Calculated properties

Formula, Symmetry, System, Theory, Remark, Result
Si-I, -, "Bi–Au defect pair (Bi_Si–Au_Si), charge +1, spin 3/2, about C3v symmetry", PBEsol on HSE06 geometries, the ground state is unsure; not a gapped ground state in this method, net spin on all the Au atoms 0.37 electrons; net spin on all the Bi atoms 0.15 electrons; net spin on all the Si atoms 2.48 electrons
MgO, Fm-3m, "Au substitutional on Mg (Au_Mg), charge 0, spin 1/2, about D4h symmetry", r2SCAN on HSE06 geometries, -, net spin on all the Au atoms 0.52 electrons; net spin on all the Mg atoms 0.01 electrons; net spin on all the O atoms 0.47 electrons
4H-SiC, P6_3mc, "Au substitutional on Si (Au_Si), 4H polytype, charge 0, spin 3/2, on the hexagonal site of Si, about C3v symmetry", HSE06, -, net spin on all the Au atoms 0.61 electrons; net spin on all the C atoms 2.13 electrons; net spin on all the Si atoms 0.25 electrons
wurtzite GaN, P63mc, "Au on Ga's site, charge -1, spin 1/2, about C3v symmetry", r2SCAN on HSE06 geometries, -, net spin on all the Au atoms 0.39 electrons; net spin on all the Ga atoms 0.01 electrons; net spin on all the N atoms 0.59 electrons